Simulation summary

r2SCAN+rVV10 run on Rb3CaSn2Br9 (No. 164) finished: theoretical direct gap E_g,dir with spin-orbit coupling included = 2.09 eV
r2SCAN+rVV10 run on Tl6SeBr2Cl2 (No. 12) finished: theoretical direct gap E_g,dir with spin-orbit coupling included = 1.64 eV
r2SCAN+rVV10 run on Sr3AsI3 (No. 11) finished: theoretical direct gap E_g,dir with spin-orbit coupling included = 1.94 eV
r2SCAN meta-GGA run on Sr2TaN3 (No. 63) finished: theoretical direct gap E_g,dir with spin-orbit coupling included = 1.23 eV